{"compound": "Ga5Al3P2As6", "space_group": "Pm", "system": "neutral Al vacancy (site 1 of 3), 32-atom cell", "method": "optPBE-vdW", "remark": "doubtful: the moment doesn't fit the electron count, so bands are partly filled on this k-mesh", "net spin magnetization integrated over the cell [μ_B]": 0.667, "maximum local spin moment [μ_B]": 0.177}
{"compound": "Sr2MnSi2O7", "space_group": "P-421m", "method": "r2SCAN meta-GGA", "maximum local spin moment [μ_B]": 4.203}
{"compound": "Sn3Ni2", "system": "slab model of the (0001) surface, thickness ~11 Å, Pd replacing the outermost Ni atoms", "method": "r2SCAN meta-GGA", "DOS near E_F (about ±0.2 eV) [states/eV per atom]": 0.502}
{"compound": "ZrHf3O8", "space_group": "No. 121", "method": "r2SCAN meta-GGA", "B_0 [GPa]": 202}
{"compound": "SnIr", "space_group": "No. 164", "system": "Cd dopant on a Sn site, 1 out of 18", "method": "HISS", "DOS near E_F (about ±0.4 eV) [states/eV per atom]": 0.277}
{"compound": "MnSeTe", "space_group": "P3m1", "system": "sheet, 1 layer", "method": "r2SCAN+rVV10", "magnetic moment [Bohr magnetons per atom]": 1.03}
{"compound": "LaVOSe2", "space_group": "C2/m", "system": "Co substituting for V (12-fold site), 1 in 6", "method": "DFT (PBEsol)", "substitutional energy [eV]": 2.09}
{"compound": "ZnBa2AsSb", "space_group": "No. 11", "method": "DFT (PBEsol)", "cell volume per atom [Å³/atom]": 33.7}
{"compound": "SnAuNiSb", "space_group": "No. 156", "method": "HSE06 hybrid DFT", "remark": "doubtful: it includes the strain energy of another functional's geometry", "formation enthalpy [eV per atom]": -0.22}
{"compound": "Ga2TeSe", "space_group": "No. 62", "system": "isolated sheet, 1 ML", "method": "TASK", "remark": "doubtful: the cells may be in different spin or electronic states, so their differences needn't come from the stated change", "CBM effective mass [m0]": 0.25}
{"compound": "L12 Pt3Cr", "space_group": "No. 221", "system": "Co dopant on a Cr site, 1 out of 8", "method": "SCAN+rVV10", "remark": "doubtful: the run may have ended in a false, metastable or unconverged electronic or spin state", "DOS near E_F (about ±0.4 eV) [states/eV per atom]": 1.090, "spin polarization ratio near the Fermi energy [%]": 31.75, "net spin magnetization integrated over the cell [μ_B]": 25.72, "maximum local spin moment [μ_B]": 3.191}
{"compound": "W6Ta5Hf", "space_group": "No. 71", "method": "PET-OMat-S (machine-learned potential)", "lowest ω_opt(Γ) (< 0 if imaginary) [1/cm]": 100.5}
{"compound": "BiInTe", "space_group": "No. 62", "system": "Sb dopant on a Te site, doped with 12.5% antimony", "method": "B3PW91", "remark": "doubtful", "theoretical largest energy gap near the Fermi level [eV]": 0.798, "net spin magnetization integrated over the cell [μ_B]": 0.000, "maximum local spin moment [μ_B]": 0.000}
{"compound": "Hg8Se3STe4", "space_group": "No. 5", "method": "optPBE-vdW", "cell volume per atom [Å³/atom]": 33.7}
{"compound": "Mo2Hf2C3", "space_group": "No. 12", "method": "r2SCAN meta-GGA", "minimum distance between any two atoms [angstrom]": 2.103}
{"compound": "Al4PtCa", "space_group": "No. 63", "method": "MS0", "DOS near E_F (about ±0.4 eV) [states/eV per atom]": 0.301}
{"compound": "Zn4AgLa2Ge3", "space_group": "No. 21", "system": "Sn dopant on a Ge site (4-fold site), 1 out of 9", "method": "r2SCAN meta-GGA", "DOS near E_F (about ±0.4 eV) [states/eV per atom]": 0.257}
{"compound": "V3Nb2TiN6", "space_group": "No. 1", "system": "neutral N vacancy (site 4 of 6), simulation box of 36 atoms", "method": "DFT (PBEsol)", "DOS near E_F (about ±0.4 eV) [states/eV per atom]": 0.593}
{"compound": "Zn6TaTi2 (10-10) surface", "space_group": "No. 191", "system": "slab thickness = 18.9 Å", "method": "PET-MAD-S 1.6 (machine-learned potential)", "surface formation energy [J/m²]": 1.67}
{"compound": "Rb2PdO2", "space_group": "Cmc21", "system": "(010) surface, 5.6 Å film", "method": "r2SCAN meta-GGA", "surface formation energy [J/m²]": 0.40}
{"compound": "TlRbCsSb (010) surface", "space_group": "No. 44", "system": "slab thickness = 12.4 Å", "method": "r2SCAN meta-GGA", "ionisation energy [eV]": 1.90}
{"compound": "Ga2NP (010) surface", "space_group": "No. 8", "system": "slab thickness = 8.8 Å", "method": "r2SCAN meta-GGA", "remark": "doubtful: the cell isn't fully relaxed", "surface formation energy [J/m²]": 0.66}
{"compound": "sodium antimony disulfide", "system": "slab model of the (001) surface, thickness ~11 Å, Li replacing the outermost Na atoms", "method": "BEEF-vdW", "theoretical band gap E_g [eV]": 0.64}
{"compound": "TiNb3Hf2C6", "space_group": "No. 12", "method": "PET-OMat-S (machine-learned potential)", "Voigt–Reuss–Hill shear modulus [GPa]": 173.7, "Young's modulus E in the Hill approximation [GPa]": 425.2, "ν_H": 0.224, "longitudinal wave velocity of the polycrystalline aggregate [km/s]": 7.354, "polycrystalline transverse sound velocity [km/s]": 4.386, "elastic-constant Debye temperature T_D [K]": 638.8}